Formula, Symmetry, System, Method, Result
LuCuCd2Se4, P3m1, "temperature: 300, carriers: electrons, doping: 19", AMSET in r2SCAN with spin-orbit coupling, thermoelectric power from AMSET for 10¹⁹ electrons/cm³ at 300 K -105 μV K⁻¹
AgBaBrTe, P4/nmm, "temperature: 300, bands: hse06, carriers: electrons, doping: 19", "AMSET (r2SCAN's bands fitted to HSE06's, with spin-orbit coupling)", "thermoelectric power from AMSET for 10¹⁹ electrons/cm³ at 300 K -178 μV K⁻¹; maximum n-type power factor at 300 K (AMSET) 5.9 μW/(cm K²); ZT at optimal n-type doping (T = 300 K, assumed κ_L) 0.14"
zinc silicon nitride, I-42d, "temperature: 300, carriers: electrons, doping: 19", AMSET in r2SCAN with spin-orbit coupling, thermoelectric power from AMSET for 10¹⁹ electrons/cm³ at 300 K -205 μV K⁻¹